HSE06 gives a neutral S-on-Se antisite (site 2 of 5) in a sheet of NbMo2SSe5 (27-atom cell) a density of states within about 0.4 eV of the Fermi level of 0.233 states/eV per atom.
HSE06+D3(BJ) gives Mo2V2S5Se3 (Pm) a density of states within about 0.4 eV of the Fermi level of 0.336 states/eV per atom.
PBEsol gives substitutional Hf on the Ti site (HfTi) in AlNbTiC (P-3m1) (1 out of 8) a density of states within about 0.4 eV of the Fermi level of 0.347 states/eV per atom.
r²SCAN predicts that a neutral missing Si atom (VSi) in Ni2NpSi2 (I4/mmm) (40-atom supercell) has a density of states within about 0.4 eV of the Fermi level of 0.879 states/eV per atom, a spin polarisation near the Fermi level of -1.35 %, a net spin moment of the cell of 1.978 μB and a largest spin moment on one atom of 3.568 μB.
HSE06 predicts that substitutional vanadium on the Y site in AlB2-type yttrium diboride (1 out of 8) has a density of states within about 0.4 eV of the Fermi level of 0.214 states/eV per atom.
r²SCAN predicts that Ni2PtRh4Co (Cm) has a density of states within about 0.4 eV of the Fermi level of 1.073 states/eV per atom, a spin polarisation near the Fermi level of -27.03 %, a largest spin moment on one atom of 2.231 μB and an energy of mixing from Co5PtNi2 and Rh5PtNi2 in the Cm structure of -0.402 meV/atom.
HISS predicts that CuSr (P6_3/mmc) (remark: doubtful) has a density of states within about 0.4 eV of the Fermi level of 0.442 states/eV per atom.
r2SCAN+SOC gives MoHfN2 (P312) a density of states within about 0.4 eV of the Fermi level of 0.317 states/eV per atom.